Calculated properties

With r2SCAN, we obtain for MoNiP8 in P-31c, trigonal an average Bader charge of Mo of 0.98 e, an average Bader charge of Ni of 0.22 e and an average Bader charge of P of -0.15 e.
Calculations on LaIr2Sn2 in P4/nmm with r2SCAN yield an average Bader charge of La of 1.65 e, an average Bader charge of Ir of -1.32 e and an average Bader charge of Sn of 0.49 e.
With r2SCAN, we obtain for LaAgZn in Imm2, orthorhombic an average Bader charge of La of 1.38 e, an average Bader charge of Ag of -0.89 e and an average Bader charge of Zn of -0.49 e.
Calculations on thallium dihydrogen arsenate in Fdd2, orthorhombic with r2SCAN yield an average Bader charge of Tl of 0.86 e, an average Bader charge of H of 0.66 e, an average Bader charge of As of 2.80 e and an average Bader charge of O of -1.24 e.
Calculations on calcium thioaluminate in Fddd, orthorhombic with r2SCAN yield an average Bader charge of Ca of 1.59 e, an average Bader charge of Al of 2.35 e and an average Bader charge of S of -1.57 e.
With r2SCAN, we obtain for LaFe3Ga2 in P6/mmm an average Bader charge of La of 1.23 e, an average Bader charge of Fe of -0.18 e and an average Bader charge of Ga of -0.34 e.
With r²SCAN+rVV10, we obtain for KGaSnS4 in P-1, triclinic an average Bader charge of K of 0.86 e, an average Bader charge of Ga of 1.30 e, an average Bader charge of Sn of 1.59 e and an average Bader charge of S of -0.94 e.
Calculations on ordered Ba0.5Ca0.5MgAg2 in R-3m, rhombohedral with r2SCAN yield an average Bader charge of Ba of 1.20 e, an average Bader charge of Ca of 1.38 e, an average Bader charge of Mg of 1.36 e and an average Bader charge of Ag of -1.33 e.